Computed values

With LDA, we obtain for a Pd_Mg center in wurtzite magnesium telluride (1 of 36 replaced) a M_tot per cell of 2.005 Bohr magnetons and a largest on-site spin moment of 0.686 Bohr magnetons.

Calculations on a V_H[0] center in SrH4O2I2 (space group C2/m, No. 12) (27-atom simulation cell) with N12 yield a M_tot per cell of 1 Bohr magnetons and a largest on-site spin moment of 0.394 Bohr magnetons.

With HSE06, we obtain for a Ti_Sn center in Ag2InSnTe4 (space group I-42m, No. 121) (1 of 4 replaced) a M_tot per cell of 1.548 Bohr magnetons and a largest on-site spin moment of 0.934 Bohr magnetons.

With r2SCAN+rVV10, we obtain for a Sb_Fe[0] center in double perovskite Ca2FeSbO6 (40-atom simulation cell) (remark: not the ground state) a M_tot per cell of 13 Bohr magnetons and a largest on-site spin moment of 3.730 Bohr magnetons.

Calculations on a Sn_W center in cubic tungstic oxide (1 of 8 replaced) with r2SCAN0 (remark: doubtful) yield a M_tot per cell of 0.500 Bohr magnetons and a largest on-site spin moment of 0.058 Bohr magnetons.

With WC, we obtain for Mn substituting for Ag in AgInSe2 (space group R-3m) (25% Mn) (remark: doubtful: the moment doesn't fit the electron count, so bands are partly filled on this k-mesh) a M_tot per cell of 4.942 Bohr magnetons and a largest on-site spin moment of 4.342 Bohr magnetons.

With r2SCAN+D3(BJ), we obtain for an As_O center in RbLiO (space group Pnma, No. 62) (1 of 8 replaced) a M_tot per cell of 1 Bohr magnetons and a largest on-site spin moment of 0.438 Bohr magnetons.

With r2SCAN, we obtain for a Cs_Ra center in Ra2YOsO6 (space group Fm-3m, No. 225) (1 of 8 replaced) (remark: not the ground state) a M_tot per cell of 11 Bohr magnetons and a largest on-site spin moment of 1.461 Bohr magnetons.